Simulation summary

Q: What does RPBE on r²SCAN geometries give for the recoil ejection of SiHO from the surface of Si0.5Ge0.5(100)-(2×1):H, one H per dimer atom, with an added O areal density of 3.3 nm⁻² (SiHO with its bridging ligands kicked collectively along the outward normal, 1 Si–Ge + 1 Si–O + 1 O–Si bonds to the surface, Si depth 1.36 Å below the top atom, cell area 1.22 nm², 0 K) (remark: not checked against measurements)?
A: The energy to remove a neutral SiHO fragment to infinity without any relaxation is 8.08 eV.

Q: What does RPBE on rescaled r²SCAN geometries give for a freestanding NW (wire axis ∥ [110], D = 1.36 nm) of zirconium trialuminide in I4/mmm (D0_23, 48-atom axial repeat (Al36Zr12), T = 300 K, axial transport) (remark: not checked against measurements; functionals differ widely on its moments; its moments gain little, and may vanish with more k-points)?
A: The Sharvin conductance is 5.54 G₀, the ballistic conductance normalised to cross-sectional area is 0.288 ×10¹⁵ S/m², the ballistic conductance per area normalized to the bulk value is 0.681, the conductivity normalised by its bulk value at the same constant τ is 0.218 and the ratio of majority-spin to total ballistic conductance is 52 %.

Q: What does rev-vdW-DF2//r²SCAN+rVV10 give for the reaction O-Zr(NEtMe)3* + NH2 → O-Zr(NEtMe)2(NMeCHMe)* + NH3 (hydrogen abstraction by a radical; following O-H* + Zr(NEtMe)4 → O-Zr(NEtMe)3* + HNEtMe; the grafted Zr is bonded to one O and one OH of the surface) on OH-terminated α-cristobalite SiO2(101) with 4.9 OH nm⁻² as single silanols (1.63 nm² surface cell) (remark: not checked against measurements; depends by tenths of an eV on whether the radical is hydrogen-bonded; depends on whether the radical takes a hydrogen bond; the saddle may be that of another motion)?
A: The E(TS) − E(adsorbed reactants) is -0.01 eV, the ΔE‡ relative to separated reactants is -0.30 eV, the reverse energy barrier from the product state before desorption is 0.80 eV and the maximum rise in energy from any state to a later one on the full reaction and desorption profile is 0.20 eV.

Q: What does HSE06 on r²SCAN+rVV10 geometries give for polar Pca2₁ Hf0.5Zr0.5O2 with cation-site fractions of 3.12% Ca and 6.25% Ta (cell and ions relaxed to zero stress, single Zr15Hf14Ta2CaO64 SQS cell) (remark: not checked against measurements)?
A: The computed Eg (counting any defect levels) is 5.29 eV.